Computed values

compound	method	remark	formation energy of the Ag vacancy [eV]	formation energy of the Ag self-interstitial [eV]
Ag self-diffusion along the Σ17 (410)[001] symmetric tilt grain boundary in fcc Ag	r²SCAN	this method missed its lab check	0.36	0.15